Compound & Space group & System & Method & Remark & Result \\
\hline
trigonal CsNaPH & P3m1, trigonal & - & PBEsol+D4 & - & lowest zone-centre optic mode frequency (negative when imaginary) 90.40 cm-1; ⟨ε$_{∞}$⟩ 4.930; direction-averaged n(0) 2.220 \\
rhombohedral KSnP & R3m, rhombohedral & - & RPA@r²SCAN & - & formation energy -0.44 eV/atom \\
triclinic AlClBr$_{2}$ & P1, triclinic & - & HSE06+D3(BJ) & - & atomic volume 24.8 Å3/atom \\
hexagonal Re$_{3}$N & P$\bar{6}$m2, hexagonal & - & PBEsol & - & atomic volume 12.1 Å3/atom \\
cubic ordered Zn$_{0.75}$Cd$_{0.25}$ & Pm$\bar{3}$m, cubic & - & r²SCAN & doubtful & mean Fermi speed 13.50 10⁵ m/s \\
tetragonal YRu$_{2}$GeAs & I4mm, tetragonal & - & HSE06 & - & lowest zone-centre optic mode frequency (negative when imaginary) 126.4 cm-1 \\
monoclinic Ni$_{9}$CuAg$_{2}$ & C2/m, monoclinic & - & LDA & - & D(E) averaged from about 0.4 eV below to about 0.4 eV above E$_{F}$ 1.369 states/eV per atom; spin polarisation in the vicinity of the Fermi level -58.86 %; maximum local spin moment 0.644 Bohr magnetons \\
tetragonal CaSn$_{2}$S$_{3}$ & I4/mmm, tetragonal & - & GLLB-SC & - & theoretical direct band gap 0.621 eV \\
TaVN2 & Pmm2 & - & r²SCAN & - & D(E) averaged from about 0.2 eV below to about 0.2 eV above E$_{F}$ 0.070 states/eV per atom \\
Hg3SSe2 & P3m1 & -2.4% uniaxial strain along [11-20], other dimensions held & r²SCAN & - & lowest zone-centre optic mode frequency (negative when imaginary) 14.15 cm-1 \\
monoclinic BeMgCd$_{2}$Te$_{4}$ & Cm, monoclinic & - & PBEsol & - & formation energy -0.44 eV/atom \\
trigonal Cd$_{2}$Sn$_{2}$SSe$_{3}$ & P3m1, trigonal & - & LAK & - & atomic volume 33.6 Å3/atom \\